- Hf₀.₅Zr₀.₅O₂ in the orthorhombic Pbcn structure with 3.12% Y and 3.12% Ta substitution on the cation sublattice, 0 GPa, Hf₁₅Zr₁₅YTaO₆₄ quasirandom supercell, single configuration: HSE06 on r2SCAN+rVV10 geometries (remark: not checked against measurements) calculated band gap (counting any defect levels) 5.89 eV
- rock-salt MgO, (111) film at +2% biaxial strain, space group R-3m: G0W0@PBEsol on r2SCAN+rVV10 geometries (remark: not checked against measurements) calculated band gap 7.27 eV
- polar Pca2₁ HfO₂ with cation-site La and anion-site F fractions of 3.12% and 1.56% respectively, 0 GPa, Hf₃₁LaO₆₃F quasirandom supercell, single configuration: r2SCAN+rVV10 (remark: not checked against measurements) calculated band gap (counting any defect levels) 4.86 eV
- Hf₀.₅Zr₀.₅O₂:Ce (Pca2₁, Ce on 6.25% of cation sites), biaxially strained (+1%) (001) film, single Hf₁₅Zr₁₅Ce₂O₆₄ SQS, coherent polarization reversal, O-crossing path through Pbcm (cation planes traversed): HSE06 on r2SCAN+rVV10 geometries calculated band gap (at the transition state) 3.85 eV
- baddeleyite-type TiO2 with 6 Zr for Ti in 8 formula units, P1, one SQS, σij = 0: HSE06 on r2SCAN+rVV10 geometries (remark: not checked against measurements; the baddeleyite-type cell's phonons weren't tested) calculated band gap 4.50 eV
- perovskite LaAlO3, (111) film at 0% biaxial strain, space group C2/c: DD-PBE0 on r2SCAN+rVV10 geometries (remark: not checked against measurements; its symmetry isn't settled) calculated band gap 5.53 eV
- cation-deficient wurtzite Al₀.₇₅Sc₀.₂₅N with 6.25% of cation sites vacant to compensate Si on 18.8% of cation sites, 0 GPa, Al₂₄Sc₁₂Si₉N₄₈ quasirandom supercell, single configuration: HSE06 on r2SCAN+rVV10 geometries (remark: this method missed its lab check) calculated band gap (counting any defect levels) 3.81 eV
- wz-GaN with a cation-site Sc concentration of 50%, (0001) film, equibiaxial strain +2%, one SQS realization, cell contents Ga₂₄Sc₂₄N₄₈: HSE06 on r2SCAN+rVV10 geometries (remark: this method missed its lab check) calculated band gap (counting any defect levels) 3.43 eV